Computed values

- gas-phase reaction of CuI with CH3CH2I giving the oxidative-addition product Cu(C2H5)I2: transition-state theory with Eckart tunneling on ωB97M-V//ωB97X-D3(BJ) (remark: this method missed its lab check on rates; needs a change of spin, so may be far slower; may be far slower at low pressure; a path in another spin may be far faster; backside and radical paths weren't searched) log10 of the reaction probability per collision (100 °C, triplet path, high-pressure limit) -32.8, log10 of the reaction probability per collision (200 °C, triplet path, high-pressure limit) -26.6, log10 of the reaction probability per collision (300 °C, triplet path, high-pressure limit) -22.6, log10 of the reaction probability per collision (400 °C, triplet path, high-pressure limit) -19.8
- gas-phase reaction MoH2Cp2 + Si(NH2)(OSiH3)3 → MoH(NH2)Cp2 + SiH(OSiH3)3, second reactant: a molecular model of an amino group on oxide; surface modeled: silicon oxynitride: transition-state theory with Eckart tunneling on ωB97M-V//ωB97X-D3(BJ) (remark: not checked against measurements; part of the path wasn't followed, so the barrier may be higher) log10 of the reaction probability per collision (100 °C, high-pressure limit) -35.1, log10 of the reaction probability per collision (200 °C, high-pressure limit) -29.5, log10 of the reaction probability per collision (300 °C, high-pressure limit) -25.9, log10 of the reaction probability per collision (400 °C, high-pressure limit) -23.3
- vapor-phase exchange reaction [Ti(CH3CH(CH3)O)4] + Si2H6 → [TiH(CH3CH(CH3)O)3] + CH3CH(CH3)OSiH2SiH3: transition-state theory with Eckart tunneling on ωB97M-V//ωB97X-D3(BJ) (remark: not checked against measurements) log10 of the reaction probability per collision (100 °C, high-pressure limit) -13.2, log10 of the reaction probability per collision (200 °C, high-pressure limit) -11.8, log10 of the reaction probability per collision (300 °C, high-pressure limit) -10.9, log10 of the reaction probability per collision (400 °C, high-pressure limit) -10.3
- the gas-phase ligand exchange Hf(N(CH3)2)3Cp + BH3 → HfH(N(CH3)2)2Cp + BH2N(CH3)2: transition-state theory with Eckart tunneling on ωB97M-V//ωB97X-D3(BJ) (remark: not checked against measurements; in ωB97M-V at 300 °C it's limited by collisions, so only an upper bound; overstated, as the saddle lies below the reactants) log10 of the reaction probability per collision (100 °C, high-pressure limit) 0.0, log10 of the reaction probability per collision (200 °C, high-pressure limit) 0.0, log10 of the reaction probability per collision (300 °C, high-pressure limit) 0.0, log10 of the reaction probability per collision (400 °C, high-pressure limit) 0.0
- the gas-phase protolysis TiBr2I2 + HI → TiBrI3 + HBr: transition-state theory with Eckart tunneling on ωB97M-V//ωB97X-D3(BJ) (remark: this method missed its lab check on rates) log10 of the reaction probability per collision (100 °C, high-pressure limit) -14.0, log10 of the reaction probability per collision (200 °C, high-pressure limit) -11.8, log10 of the reaction probability per collision (300 °C, high-pressure limit) -10.3, log10 of the reaction probability per collision (400 °C, high-pressure limit) -9.3
- gas-phase insertion TaH3Cp2 + GeH2 → TaH2(GeH3)Cp2: transition-state theory with Eckart tunneling on ωB97M-V//ωB97X-D3(BJ) (remark: this method missed its lab check on rates; in ωB97M-V at 300 °C it's limited by collisions, so only an upper bound; overstated, as the saddle lies below the reactants; may be far slower at low pressure) log10 of the reaction probability per collision (100 °C, high-pressure limit) 0.0, log10 of the reaction probability per collision (200 °C, high-pressure limit) 0.0, log10 of the reaction probability per collision (300 °C, high-pressure limit) 0.0, log10 of the reaction probability per collision (400 °C, high-pressure limit) 0.0
- the gas-phase ligand exchange VOCl3 + SiH(CH3)3 → VH(O)Cl2 + SiCl(CH3)3: transition-state theory with Eckart tunneling on ωB97M-V//ωB97X-D3(BJ) (remark: not checked against measurements) log10 of the reaction probability per collision (100 °C, high-pressure limit) -15.5, log10 of the reaction probability per collision (200 °C, high-pressure limit) -13.4, log10 of the reaction probability per collision (300 °C, high-pressure limit) -12.0, log10 of the reaction probability per collision (400 °C, high-pressure limit) -11.1
- gas-phase ligand exchange Ta((CH3)3CN)(N(CH3)2)3 + SiH(CH3)3 → TaH((CH3)3CN)(N(CH3)2)2 + Si(CH3)3(N(CH3)2): transition-state theory with Eckart tunneling on ωB97M-V//ωB97X-D3(BJ) (remark: not checked against measurements) log10 of the reaction probability per collision (100 °C, high-pressure limit) -14.1, log10 of the reaction probability per collision (200 °C, high-pressure limit) -12.7, log10 of the reaction probability per collision (300 °C, high-pressure limit) -11.8, log10 of the reaction probability per collision (400 °C, high-pressure limit) -11.1